First-principles data

We ran HSE06@PBE on a (010) slab of orthorhombic aluminum gallium arsenide (Al2GaAs3) (Imm2, No. 44) (6.1 Å thin film) and found that its computed direct gap E_g,dir is 1.406 eV.

We ran LDA on a (11-20) slab of trigonal indium gallium aluminum nitride (In2GaAlN4) (P3m1, No. 156) (6.7 Å thin film) and found that its computed direct gap E_g,dir is 0.951 eV.

When the zinc-blende SnC(110) surface (3.6 Å thick hydrogen-passivated film) is calculated with PBE, the computed direct gap E_g,dir is 3.271 eV.

When a (010) slab of orthorhombic zinc arsenide (ZnAs) (Pbca, No. 61) (3.7 Å thin film) is calculated with HSE06@PBE, the computed direct gap E_g,dir is 1.914 eV.